Crystal	System	Functional	Remark	Energy of mixing from BiOCl and YOCl as such sheets [meV/atom]
BiCl₄O₄Y₃	two-dimensional structure	DFT (PBEsol)	doubtful: the cell and its end members may not have kept one structure	8.338